Formula & Space group & Case & Theory & Remark & Result & expt. \\
\hline
Mo2Re2S7Se & Pm & neutral Mo vacancy (next to 5 S and 1 Se), 24-atom cell, from the pure elements & r²SCAN+D3(BJ) & - & formation energy 4.41 eV & - \\
Bi$_{2}$Al$_{4}$O$_{9}$ & Pbam & Ge atom occupying a Bi lattice site, substituted fraction x = 1/4 & PBEsol & - & substitution energy 0.57 eV & - \\
TaMoSe4 & C2/m & - & MS-B86bl & - & density of states within about 0.4 eV of the Fermi level 0.510 states/eV per atom & - \\
Zr2TaRh & P4/mmm & Hf substituting for Ta, 1 in 8 & r²SCAN+SOC & - & substitution energy -0.13 eV & - \\
chalcopyrite AgAlTe$_{2}$ & - & - & HSE06 & - & lattice constant a 6.385 Å; lattice constant c 12.10 Å & a = 6.309, c = 11.85 Å (chalcopyrite, 298 K) \\
Cu3Ga8Ge4 & C2 & - & r2SCAN & - & density 6.793 g/cm³; mean distance to the nearest neighbour 2.482 Å; lattice constant a 10.44 Å; lattice constant b 6.027 Å; lattice constant c 8.072 Å; β of the conventional cell 90.01 ° & - \\
Cs3TeO3F3 & R3 & - & DD-PBE0 & - & calculated widest gap near the Fermi level 7.077 eV; calculated gap between filled and empty levels 7.077 eV & - \\
Ti$_{3}$WAl$_{2}$ & P4/mmm & neutral vacancy on the W sublattice, vs. pure elements, 24 atoms/cell & SG4 & doubtful: it includes the strain energy of another functional's geometry & formation energy 2.60 eV & - \\
ZnMn$_{2}$SnO$_{6}$ & R3 & neutral vacancy on the Mn sublattice (site 1 of 2), 40-atom simulation cell & SCAN0 & doubtful & calculated widest gap near the Fermi level 0.968 eV & - \\
Ba5P4 & Cmce & Te substituting for P (next to 1 P), 1 in 16 & PBEsol+D3 & - & calculated widest gap near the Fermi level 0.884 eV; calculated gap between filled and empty levels 0.000 eV & - \\
ordered MgZr$_{0.5}$Ti$_{0.5}$O$_{3}$ & P4mm & vanadium atom occupying a Ti lattice site, substituted fraction x = 1/4 & DD-RSH-CAM & - & calculated gap between filled and empty levels 7.365 eV; net spin moment of the cell 1 μB; largest spin moment on one atom 0.837 μB & - \\
ordered In$_{0.5}$Al$_{0.5}$As$_{0.25}$Sb$_{0.75}$ & Cm & neutral As antisite on the Al site (site 2 of 4), vs. pure elements, 48 atoms/cell & HSE06 & doubtful: it includes the strain energy of another functional's geometry & formation energy 1.75 eV & - \\
H$_{4}$Hg$_{2}$N$_{2}$BrCl & Pmm2 & - & rev-vdW-DF2 & - & bulk modulus 33 GPa & - \\
ordered In$_{0.5}$Ga$_{0.25}$Al$_{0.25}$Te & C2 & (1 0 0) surface, 17.6 Å thick film & r2SCAN & - & ionization energy 5.09 eV & - \\
Y$_{3}$IrAl$_{3}$SnGe & P3 & neutral Ir antisite on the Al site, 27-atom simulation cell & r²SCAN+D3(BJ) & - & density of states within about 0.4 eV of the Fermi level 0.313 states/eV per atom & - \\
Ta$_{3}$W$_{3}$Mo & Cm & - & PBEsol & - & density of states within about 0.4 eV of the Fermi level 0.623 states/eV per atom & - \\